Calculated properties

Compound & Symmetry & Theory & Remark & Result \\
\hline
tetragonal VSn2O6 & P42/mnm & hybrid DFT (HSE06) & not the ground state & maximum local spin moment 1.003 μ_B; median optical transition energy 9.245 eV \\
Mg3Pb4S3Se4 & R3m & DFT (r2SCAN) & - & cell parameter a 4.050 Å; cell parameter along the c axis 71.68 Å; ρ 6.428 g/cc; nearest-neighbor distance averaged over all atoms 2.843 Å; min. S–1NN distance 2.675 Å; longest S bond length in the first coordination shell 3.014 Å \\